Simulation summary

trigonal Mg₃Mn₂HgS₆ (magnesium manganese mercury sulfide) [P3m1]
functional: vdW-DF
remark: not the ground state
net magnetic moment: 0.83 μB per atom

monoclinic MnC₂N₂SeS [Cm]
functional: r2SCAN+rVV10
remark: not the ground state
net magnetic moment: 0.71 μB per atom

Fe6Ni3Si2Ge [Imm2]
functional: MS1
net magnetic moment: 1.30 μB per atom

tetragonal intermetallic TiMnIr₈ [P4/m]
functional: PBEsol
net magnetic moment: 0.26 μB per atom